Task: estimate the r2SCAN meta-GGA result for MnCoB(1 1 0) (space group Fmmm).
Answer: specific surface energy 2.51 J/m2